Calculated properties

Task: estimate the r2SCAN result for a H interstitial defect (H_i) in trigonal N48 W31 [P-31m, No. 162].
Answer: binding energy (BE) of one additional H atom 2.24 eV and ΔV on adding one H atom 0.0 Å3

Task: estimate the r2SCAN result for interstitial H in Lu15In4HfN20 [R3m].
Answer: binding energy (BE) of one additional H atom -0.86 eV

Q: What does r2SCAN give for a H interstitial defect (H_i) in orthorhombic perovskite GdGaO3?
A: The binding energy (BE) of one additional H atom is -3.11 eV, the ΔV on adding one H atom is 3.0 Å3 and the net cell magnetic moment change ΔM for one added H atom is 1 μ_B.

Task: estimate the r2SCAN result for a H interstitial defect (H_i) in tetragonal B1 Co1 Ni1 [P4/mbm, No. 127].
Answer: binding energy (BE) of one additional H atom -0.51 eV, ΔV on adding one H atom 2.6 Å3, net cell magnetic moment change ΔM for one added H atom 0.07 μ_B and loss of net moment upon insertion of a single hydrogen atom -0.07 μ_B

Q: What does r2SCAN give for a H interstitial defect (H_i) in orthorhombic Al1 Ba1 O5 Ta1 [Cmce, No. 64] (remark: may include the filling of a band)?
A: The binding energy (BE) of one additional H atom is -1.35 eV.

Task: estimate the r²SCAN+U result for interstitial H in Ca3Cr2Si3O12 [Ia-3d].
Answer: binding energy (BE) of one additional H atom -1.84 eV, ΔV on adding one H atom 9.4 Å3 and net cell magnetic moment change ΔM for one added H atom 1 μ_B

Q: What does r2SCAN give for a H interstitial defect (H_i) in orthorhombic B4 Ni1 Sc1 [Cmmm, No. 65]?
A: The binding energy (BE) of one additional H atom is -1.11 eV, the ΔV on adding one H atom is 2.3 Å3 and the net cell magnetic moment change ΔM for one added H atom is 0.00 μ_B.

Q: What does r2SCAN give for a H interstitial defect (H_i) in rhombohedral C12 Sc3 V11 [R-3, No. 148]?
A: The binding energy (BE) of one additional H atom is 1.30 eV, the ΔV on adding one H atom is 0.6 Å3 and the net cell magnetic moment change ΔM for one added H atom is 0.00 μ_B.

Task: estimate the r2SCAN result for interstitial H in Y3Ir7Si4 [C2/m].
Answer: binding energy (BE) of one additional H atom -0.03 eV, ΔV on adding one H atom 2.1 Å3 and net cell magnetic moment change ΔM for one added H atom 0.00 μ_B

Q: What does r2SCAN give for a H interstitial defect (H_i) in tetragonal Ni12 P5 [I4/m, No. 87] (remark: in a cell of 17 atoms)?
A: The binding energy (BE) of one additional H atom is -0.70 eV and the ΔV on adding one H atom is 5.7 Å3.

Q: What does r2SCAN give for a H interstitial defect (H_i) in rhombohedral Hf1 N5 Ti4 [R-3m, No. 166]?
A: The binding energy (BE) of one additional H atom is -1.92 eV, the ΔV on adding one H atom is 2.9 Å3 and the net cell magnetic moment change ΔM for one added H atom is 0.00 μ_B.

Q: What does r²SCAN+rVV10 give for a H interstitial defect (H_i) in tetragonal Ca1 Sb2 Te1 Y2 [I4/mmm, No. 139]?
A: The binding energy (BE) of one additional H atom is -0.95 eV, the ΔV on adding one H atom is 0.4 Å3 and the net cell magnetic moment change ΔM for one added H atom is 0.00 μ_B.

Q: What does r2SCAN give for interstitial H in ScZr2V3N3 [Pmmn]?
A: The binding energy (BE) of one additional H atom is 0.62 eV, the ΔV on adding one H atom is 1.9 Å3 and the net cell magnetic moment change ΔM for one added H atom is 0.00 μ_B.

Task: estimate the r2SCAN result for a H interstitial defect (H_i) in trigonal C2 N1 Ta1 Tc1 W1 [P3m1, No. 156].
Answer: binding energy (BE) of one additional H atom -0.36 eV, ΔV on adding one H atom 2.6 Å3 and net cell magnetic moment change ΔM for one added H atom 0.00 μ_B

Task: estimate the r2SCAN result for a H interstitial defect (H_i) in tetragonal Sb2 Tb1 Y1 [P4/mmm, No. 123] (remark: in a cell of 8 atoms).
Answer: binding energy (BE) of one additional H atom -1.09 eV and ΔV on adding one H atom 0.0 Å3

Q: What does r2SCAN give for a H interstitial defect (H_i) in cubic Au8 Hf7 In8 Sc1 [F-43m, No. 216]?
A: The binding energy (BE) of one additional H atom is -0.35 eV, the ΔV on adding one H atom is 2.0 Å3 and the net cell magnetic moment change ΔM for one added H atom is 0.00 μ_B.

Task: estimate the r2SCAN result for a H interstitial defect (H_i) in inverse Heusler Fe2CoSi [F-43m, No. 216] (remark: in a cell of 16 atoms).
Answer: binding energy (BE) of one additional H atom -1.01 eV and ΔV on adding one H atom 4.3 Å3

Task: estimate the r2SCAN result for a H interstitial defect (H_i) in hexagonal K1 Mo6 N9 [P-62m, No. 189] (remark: in a cell of 16 atoms).
Answer: binding energy (BE) of one additional H atom 1.34 eV and ΔV on adding one H atom 0.7 Å3

Task: estimate the r2SCAN result for a H interstitial defect (H_i) in orthorhombic Fe2 Ge2 Mn3 Si1 [Cmcm, No. 63].
Answer: binding energy (BE) of one additional H atom -0.11 eV, ΔV on adding one H atom -2.3 Å3, net cell magnetic moment change ΔM for one added H atom -1.2 μ_B and loss of net moment upon insertion of a single hydrogen atom 1.20 μ_B

Q: What does MS2 give for a H interstitial defect (H_i) in trigonal In1 Mg5 Sb4 [P-3m1, No. 164] (remark: in a cell of 30 atoms)?
A: The binding energy (BE) of one additional H atom is -0.57 eV and the ΔV on adding one H atom is 11.7 Å3.

Q: What does r2SCAN give for interstitial H in Ir4GeAs3 [Pm] (remark: in a cell of 16 atoms)?
A: The binding energy (BE) of one additional H atom is -0.97 eV and the ΔV on adding one H atom is 5.5 Å3.

Task: estimate the r2SCAN result for a H interstitial defect (H_i) in tetragonal C5 Ta4 V1 [I4/m, No. 87].
Answer: binding energy (BE) of one additional H atom -1.61 eV, ΔV on adding one H atom 3.5 Å3 and net cell magnetic moment change ΔM for one added H atom 0.13 μ_B

Q: What does r2SCAN give for interstitial H in NiZnSb [F-43m]?
A: The binding energy (BE) of one additional H atom is -0.78 eV, the ΔV on adding one H atom is 5.7 Å3 and the net cell magnetic moment change ΔM for one added H atom is 0.00 μ_B.

Task: estimate the r2SCAN result for a H interstitial defect (H_i) in monoclinic N4 Sc4 Zr1 [C2/m, No. 12].
Answer: binding energy (BE) of one additional H atom 0.88 eV, ΔV on adding one H atom -0.6 Å3 and net cell magnetic moment change ΔM for one added H atom 0.00 μ_B